{"formula": "BeBCN3", "sg": "C2221", "xc": "r2SCAN meta-GGA", "theoretical direct band gap [eV]": 5.25}
{"formula": "HfMo2O8", "sg": "P-31c", "xc": "derived from the study of a defect (r2SCAN+rVV10, against HSE06's band edges), and from the study of self-trapping (r2SCAN+rVV10, with the carrier's self-interaction removed)", "energy change on substituting a proton for a hole [eV]": -1.60}
{"formula": "Ag2In8As7Te3", "sg": "Cm", "xc": "r2SCAN meta-GGA", "E_form [eV/atom]": -0.33}
{"formula": "Ga6Te5Se", "sg": "P-62m", "xc": "HSE06 hybrid DFT", "theoretical direct band gap [eV]": 1.34, "theoretical band gap with SOC [eV]": 1.11}
{"formula": "TaS3", "sg": "P21/m", "case": "(10-3) surface", "xc": "r2SCAN+rVV10", "work function φ [eV]": 4.98}
{"formula": "(0001) Ni10Pt6SiTe31 surface", "sg": "P3m1", "xc": "the study of adsorption in HSE06+D4 (starting from r2SCAN's structures)", "H* adsorption energy ΔE_ads (hybrid DFT, HSE06+D4) [eV]": -0.66, "S* adsorption energy ΔE_ads (hybrid DFT, HSE06+D4) [eV]": -0.71, "E_ads(H) − E_ads(S) (HSE06+D4) [eV]": 0.05}
{"formula": "K3GdBr6", "sg": "P21/c", "xc": "an estimate of Ce³⁺'s light (r2SCAN+U ΔSCF and a learned potential's force constants)", "estimated Stokes shift of the Ce³⁺ emission [eV]": 0.10, "estimated PL linewidth of each Ce(III) doublet component at T = 300 K [meV]": 120}
{"formula": "PdPt3Sc4O14", "sg": "R-3m", "case": "neutral O monovacancy, O-rich growth conditions", "xc": "r2SCAN meta-GGA", "formation energy E_f [eV]": 2.33}
{"formula": "NaLi2TaSi4O12", "sg": "P21", "xc": "r2SCAN meta-GGA", "E_form [eV/atom]": -2.88}
{"formula": "LaZr4C2N3", "sg": "R-3m", "xc": "DFT (PBEsol)", "modulus of elasticity in shear [GPa]": 156, "Young's modulus of elasticity [GPa]": 381}
{"formula": "SrY3Si4", "sg": "Imm2", "xc": "r2SCAN+rVV10", "volume per atom [Å3/atom]": 22.9}
{"formula": "La3O4", "sg": "R-3m", "xc": "r2SCAN meta-GGA", "magnetic moment per atom [Bohr magnetons per atom]": 0.00}
{"formula": "CsBa4Hf2Ta3O16", "sg": "P4/mmm", "xc": "r2SCAN meta-GGA", "area-weighted mean surface energy from the Wulff construction [J/m²]": 0.49, "relative area of the most exposed facet family in the Wulff construction [%]": 68, "flatness of the equilibrium crystal shape": 4.41, "elongation of the crystal's equilibrium form": 1, "energy of formation for a particle 5 nanometres in size [eV/atom]": -3.241}
{"formula": "diarsenic pentaselenide (As2Se5)", "sg": "Fdd2", "xc": "HSE06 hybrid DFT", "theoretical direct band gap [eV]": 2.46, "theoretical band gap with SOC [eV]": 2.34}
{"formula": "Al3H4F5", "sg": "C2/c", "xc": "derived from HSE06, and from the study of self-trapping (r2SCAN, with the carrier's self-interaction removed), with any spin-orbit correction", "theoretical band gap (including any spin-orbit correction) minus the self-trapped hole level depth [eV]": 2.10}
{"formula": "ZnGe2S2Br2", "sg": "Pm", "xc": "r2SCAN meta-GGA", "E_form [eV/atom]": -0.55}